Simulation summary

Task: estimate the DFT (r2SCAN) result for stannite Cu$_{2}$CdSnTe$_{4}$ (uniaxial [100] strain of +2.25%, laterally clamped).
Answer: nearest-neighbor distance averaged over all atoms 2.665 Å, shortest Cu–neighbor distance in the first coordination shell 2.606 Å and longest Cu–neighbour distance in the first coordination sphere 2.608 Å